Simulation summary

Compound & Symmetry & System & Method & Result \\
\hline
Cu (copper) & Fm$\bar{3}$m & tungsten as a solute on the (111) face, W_ad bound to the close-packed B-step with a triangular microfacet, one adatom per 7.6 Å step length, non-reconstructed (332) vicinal slab, 11.7 Å terraces & DFT (PBEsol) & vertical distance above the unrelaxed step edge -0.22 Å; lateral offset from the unrelaxed step edge toward the lower terrace 2.06 Å; closest W-Cu contact 2.40 Å \\
Ru (ruthenium) & P6$_3$/mmc & indium as a solute on the (0001) face, unreconstructed vicinal (01$\bar{1}$9) surface, alternating A and B steps, mean terrace width 10.5 Å, In substituting for a surface Ru atom at the foot of the close-packed B step (triangular microfacet), one In per 8.1 Å of step length & DFT (PBEsol) & vertical distance above the unrelaxed step edge -1.88 Å; lateral offset from the unrelaxed step edge toward the lower terrace 0.95 Å; closest In-Ru contact 2.68 Å \\
Rh & Fm-3m & adsorbed atomic O on the (111) surface, unreconstructed, with the B step (close-packed, with a triangular microfacet), on the vicinal (332) surface with terraces 12.3 Å wide, one O per 8.0 Å of step, with O at the step, in an fcc hollow, bonded to 2 Rh of the step's edge and 1 Rh of the terrace & DFT (PBEsol) & vertical distance above the unrelaxed step edge 1.22 Å; lateral offset from the unrelaxed step edge toward the lower terrace -0.75 Å; closest O-Rh contact 1.98 Å \\